Simulation summary

We ran MACE-MPA-0 (machine-learned potential) on CoCdAs (#129) and found that its elastic modulus C44 is 0.70 GPa, its Poisson's ratio from the Hill-averaged bulk and shear moduli is 0.448, its polycrystalline longitudinal sound velocity is 3.654 km/s, its transverse elastic wave velocity in the polycrystal is 1.121 km/s and its ΘD (elastic) is 148.1 K.
We ran PBE+D3(BJ) on InAlO₃ (#12) and found that its volume is 12 Å³/atom.
We ran PBE on the (110) face of Mg₂Zn (#15) (8.6 Å film) and found that its ⟨dNN⟩ is 2.882 Å, its distance between the top and bottom atomic planes of the slab is 7.697 Å and its minimum atomic pair distance r_min is 2.806 Å.
When niobia (#55) is calculated with LDA, the ρ_calc is 3.790 g/cm^3, the ⟨dNN⟩ is 1.840 Å, the a is 5.584 Å, the b is 11.89 Å, the unit-cell edge length c is 3.509 Å and the average distance from Nb to its 5 nearest neighbors is 1.911 Å. In experiments on Nb2O5 (phase not stated), the density is 4.47 g/cm³.
We ran GFN1-xTB (tight binding) on substitutional antimony on the silicon site (site 6 of 9) in Ge₅Si₉ (#160) (3.7% Sb) and found that its computed largest energy gap near the Fermi level is 0.293 eV and its computed E_LUMO − E_HOMO is 0.000 eV.
We ran WC on the (101) face of strontium iron arsenide (#139) (7.5 Å film) (remark: doubtful) and found that its computed bandgap energy is 0.0 eV.
When SnSiO4 (Cmmm) is calculated with SevenNet-l3i5 (machine-learned potential), the highest Gamma-point phonon wavenumber of the calculated cell is 800.2 cm^-1.
When In₂SeS (#160) is calculated with HSE06@PBE, the computed largest energy gap near the Fermi level is 1.080 eV and the computed E_LUMO − E_HOMO is 1.080 eV.
We ran r2SCAN on ZrSn₂SiO₈ (#8) (remark: doubtful: it includes the strain energy of another functional's geometry) and found that its formation energy from the elements is -2.3 eV per atom.
When neutral sulfur on the tantalum site in a sheet of tantalum(IV) sulfide (36-atom cell, S-rich) is calculated with r2SCAN (remark: doubtful), the E_form is 1.5 eV.
We ran revTPSS on a neutral Be-on-Ge antisite (4-fold site) in CaBe2Ge2 (P4/nmm) (30-atom cell) and found that its electronic density of states near the Fermi level (within about 0.4 eV) is 0.184 states/eV per atom.
When a neutral Ga-on-Te antisite (site 1 of 4) in a sheet of Ga3Te2Se (36-atom cell) is calculated with PBEsol (remark: doubtful), the work function φ is 4.7 eV.
When neutral iridium on the magnesium site in MgIr₂Si (#225) (32-atom cell) is calculated with PBEsol, the electronic density of states near the Fermi level (within about 0.4 eV) is 0.422 states/eV per atom.
We ran LDA on the (110) face of thortveitite (scandium pyrosilicate) (10.1 Å film) and found that its electron affinity (EA) is 3.3 eV.
When the (101̄0) face of MnCoS₂ (#164) (5.7 Å film) is calculated with PBEsol, the net magnetization is 0.3 μB per atom.
When the (10-10) surface of L11 CoPt (R-3m) (5.4 Å film) is calculated with PBEsol, the ⟨dNN⟩ is 2.479 Å, the distance between the top and bottom atomic planes of the slab is 4.584 Å and the minimum atomic pair distance r_min is 2.413 Å.
We ran PBE on Fe2P-type barium dichloride (remark: doubtful: it includes the strain energy of another functional's geometry) and found that its formation energy from the elements is -2.5 eV per atom. As measured, BaCl2 (α, Pnma) has a formation enthalpy of -858.6 kJ/mol, or -2.966 eV/atom (298.15 K, solution calorimetry).
We ran PBE on K2TaNbO6 (R3m) and found that its computed largest energy gap near the Fermi level is 2.282 eV and its computed E_LUMO − E_HOMO is 2.282 eV. As measured, KTa0.5Nb0.5O3 (alloy) has a band gap of 3.6 eV.
We ran HSE06 on substitutional tantalum on the molybdenum site in a sheet of molybdenum(IV) sulfide (1 in 12) and found that its computed largest energy gap near the Fermi level is 1.460 eV, its computed E_LUMO − E_HOMO is 0.341 eV, its net μ_spin per cell is 1 Bohr magnetons and its maximum atom-resolved spin moment is 0.106 Bohr magnetons.
We ran PBEsol on Ga₂GeSiO₇ (#8) and found that its highest Gamma-point phonon wavenumber of the calculated cell is 1102 cm^-1.
When substitutional phosphorus on the sulfur site in Tl₃SbS₃ (#160) (1 in 12) is calculated with PBEsol, the substitution energy is 1.9 eV.
We ran PET-OMat-S+D3(BJ) (machine-learned potential) on a neutral selenium-site vacancy (next to 2 Bi and 1 Sb) in BiSbSeTe₂ (#1) (30-atom cell, from the pure elements) and found that its E_form is 1.7 eV.
We ran PBEsol on substitutional lead on the lithium site in Na₂LiAlH₆ (#225) (1 in 4) (remark: doubtful) and found that its net μ_spin per cell is 0.405 Bohr magnetons and its maximum atom-resolved spin moment is 0.037 Bohr magnetons.
We ran LDA on Ti₃Ag (#44) (remark: doubtful: it includes the strain energy of another functional's geometry) and found that its formation energy from the elements is 0.1 eV per atom.